DFT results

* cubic Ti$_{6}$SnPb (F4$_{1}$32): r2SCAN D(E) averaged from about 0.4 eV below to about 0.4 eV above E$_{F}$ 1.313 states/eV per atom
* monoclinic WMo$_{4}$S$_{10}$ (Cm), freestanding sheet, 2 monolayers: r2SCAN orientationally averaged effective hole mass (harmonic average) 1.010 m₀
* monoclinic LaTaO$_{4}$ (P2$_{1}$/c), (001) face, d$_{slab}$ = 3.8 Å: PBEsol conduction band minimum below the vacuum level 1.71 eV
* cubic MgCo (Fd-3m), point defect Cu$_{Co}$ (site 1 of 2), 1 out of 12: TASK D(E) averaged from about 0.4 eV below to about 0.4 eV above E$_{F}$ 0.719 states/eV per atom, near-E$_{F}$ spin polarization -56.43 %, total spin moment per cell 17.34 μB, maximum site-projected spin moment 1.889 μB
* tetragonal TaNbPt$_{14}$ (P4/mmm): OFR2 D(E) averaged from about 0.4 eV below to about 0.4 eV above E$_{F}$ 0.881 states/eV per atom
* monoclinic Cd$_{5}$HgSe$_{4}$Te$_{2}$ (Cm), point defect V$_{Te}^{0}$ (next to 3 Cd and 1 Hg), 36-site supercell: HSE06 calculated maximum gap around the Fermi energy 1.464 eV, calculated HOMO-LUMO gap 1.464 eV
* Pt5Se9Te (P1), neutral Se vacancy (site 2 of 9), 30-atom cell: rVV10 D(E) averaged from about 0.4 eV below to about 0.4 eV above E$_{F}$ 0.340 states/eV per atom
* RuIr2Co2, (0001) film, about 10 Å thick (on the ordered crystal's own axes), with Cu for the outermost Ir: LDA net spin moment 0.41 Bohr magnetons per atom
* Au7CuAl2 (I4/mmm), (100) surface, 4.1 Å film: PBEsol calculated VBM–CBM gap 0.00 eV
* rhombohedral Ag$_{7}$In$_{6}$ (R-3m), (10-11) face, d$_{slab}$ = 9.6 Å: PBEsol calculated VBM–CBM gap 0.00 eV
* PbTe3 (P4/mmm): PBEsol D(E) averaged from about 0.4 eV below to about 0.4 eV above E$_{F}$ 0.446 states/eV per atom
* Ti9Sc2Al25 (C2), far pair: HSE12s (remark: doubtful: it includes the strain energy of another functional's geometry) energy of the pair relative to the two isolated defects 0.646 eV
* trigonal Ta$_{23}$TiAl$_{6}$C$_{18}$ (P31m): r2SCAN a-axis length 5.400 Å, lattice constant c 24.18 Å
* hexagonal UReB$_{3}$ (P6$_{3}$/mmc), point defect Y$_{U}$, 1 out of 6: r2SCAN substitution energy E$_{sub}$ 0.11 eV
* tetragonal MgLaSi$_{2}$ (I4$_{1}$/amd), (110) face, d$_{slab}$ = 4.5 Å: r2SCAN γ$_{surf}$ 1.07 J/m²
* cubic Cs$_{2}$TcBr$_{6}$ (Fm-3m), (110) face, d$_{slab}$ = 14.8 Å: r2SCAN work function 5.54 eV
* orthorhombic BeZnTe$_{2}$ (Pna2$_{1}$), (010) face, d$_{slab}$ = 16.5 Å: PBEsol E$_{vac}$ − E$_{VBM}$ 5.19 eV
* orthorhombic Ca$_{5}$Ir$_{2}$Bi (Fmmm), point defect Ir$_{Ca}^{0}$ (14-fold site), 32-site supercell: LDA D(E) averaged from about 0.4 eV below to about 0.4 eV above E$_{F}$ 0.517 states/eV per atom
* monoclinic Ta$_{2}$Nb$_{2}$HfC$_{5}$ (C2/m): r2SCAN a-axis length 5.523 Å, unit-cell parameter b 3.186 Å, lattice constant c 13.12 Å, density ρ 11.43 g/cm3, mean nearest-neighbour (NN) spacing 2.239 Å, average bond length from Hf to its 6 closest atoms 2.283 Å
* orthorhombic Ca$_{3}$MnN$_{3}$ (Cmcm), point defect O$_{N}$ (5-fold site), 1 out of 12: r2SCAN total spin moment per cell 1 μB, maximum site-projected spin moment 2.415 μB
* Ta2Fe3Co (P63/mmc), (10-10) surface, 12.2 Å film: HSE06 net spin moment 1.69 Bohr magnetons per atom
* tetragonal LaPt$_{2}$ZnSi (P4/nmm): HSE06 D(E) averaged from about 0.4 eV below to about 0.4 eV above E$_{F}$ 0.554 states/eV per atom
* Pt2Si (P31m): r2SCAN D(E) averaged from about 0.4 eV below to about 0.4 eV above E$_{F}$ 0.206 states/eV per atom
* monoclinic ZrSnSe$_{4}$ (P2$_{1}$/m): rVV10 (remark: without LO-TO splitting) highest-frequency Γ mode without LO–TO splitting 234 cm-1